Simulation summary

* rhombohedral Au2GaSr (R-3m): r2SCAN meta-GGA formation energy per atom -0.62 eV per atom
* rhombohedral Hg4MgS3Te2 (R3m): r2SCAN meta-GGA formation energy per atom -0.35 eV per atom
* rhombohedral Ge3Te4 (R-3m): optB86b-vdW (remark: doubtful: it includes the strain energy of another functional's geometry) formation energy per atom -0.09 eV per atom
* cubic AgBr6Cs2Y (Fm-3m): HSE06 hybrid DFT formation energy per atom -1.82 eV per atom